First-principles data

Hf2La2O7 pyrochlore by r²SCAN → largest principal value of the r2SCAN BTE lattice thermal conductivity tensor at 300 K 2.92 W/m-K
Dy3CS2 (C2/m) by r²SCAN → shear modulus μ 76 GPa, Young's modulus 184 GPa
ordered CdSe0.5S0.5 (I-42d) by HSE → theoretical smallest direct band-gap energy E_g,dir 1.79 eV
Al10MgO16 (Cm) by r²SCAN → theoretical band gap 4.2 eV
Hf2NbIn (Cmcm), (110) surface by r2SCAN+rVV10 → WF 4.1 eV
ordered Mg0.5Hg0.5O (R-3m), temperature: 300, mass of: Mg, mass: 175.0 by Boltzmann equation in r2SCAN, with Mg's mass set to 175 → r2SCAN Boltzmann-transport lattice thermal conductivity κ_lat at 300 K, averaged over x, y and z, with the mass of one element artificially changed 16.83 W/m-K, phonon thermal conductivity κ_ph in the highest-κ direction at 300 K, from the Boltzmann equation with r2SCAN and a modified mass for one element 25.60 W/m-K, lattice thermal conductivity along the least conductive direction at 300 K (BTE, r2SCAN, one element's atomic mass modified) 12.45 W/m-K, ratio of maximum to minimum directional lattice thermal conductivity at 300 K from the Boltzmann transport equation with r2SCAN and an altered atomic mass for one element 2.06, κ_lat (avg., isotopically pure, 300 K, r2SCAN-BTE, mass of one element modified) 18.35 W/m-K, mean phonon Γ/ω at 300 K (r2SCAN BTE, atomic mass of one species altered) 1.88 %
MgGeTeO6 (P4_2nm) by r²SCAN → K_0 198 GPa
Hf4MgO9 (C2/m) by r²SCAN → mean atomic volume 12 A^3/atom
Zr4ScN5 (C2/m), spin-orbit: if heavy by r²SCAN → r2SCAN resistivity of a square wire of width 8 nm at 300 K, including any spin-orbit correction 23.0 μΩ-cm
TeI3Cl (Pmn2_1), (201)-oriented surface by r2SCAN+rVV10 → γ_surf 0.2 J m-2
ZrZn2Ga (P4/mmm) by r²SCAN → r2SCAN resistivity of a square wire of width 8 nm at 300 K, including any spin-orbit correction 30.6 μΩ-cm, electron Drude lifetime τ_D at T = 300 K from r2SCAN, with spin–orbit correction if any 14.7 fs, phonon-limited resistivity at 77 K from the Ziman formula (r2SCAN, including any spin-orbit correction) 2.06 μΩ-cm, bare plasma frequency from the r2SCAN functional, after any correction for spin-orbit effects 5.04 eV, phonon-limited TCR at 300 K (r2SCAN, including any SOC correction) 0.361 % per K, r2SCAN electrical resistivity anisotropy ratio (max/min, including any SOC correction) 1.26
Y8As3S4 (C2/m) by r²SCAN → K_0 84 GPa